Simulation summary

Q: What does r2SCAN+rVV10 give for a free-standing (111) film of 6 cation layers cut from monoclinic (P21/c) Hf0.5Zr0.5O2 (Hf and Zr in alternate planes, bare, doped with 2 La for Hf and 1 O vacancy per 49 Å² cell, dopants in the middle layers) (remark: not checked against measurements)?
A: The mean effective coordination number of La is 7.05, the mean bond length of La is 2.443 Å, the mean Bader charge of La is 2.15 e, the shortest distance from La to La is 3.65 Å, the shortest distance from La to O vacancy is 1.82 Å and the mean change in the bond vectors far from the dopants is 0.11 Å.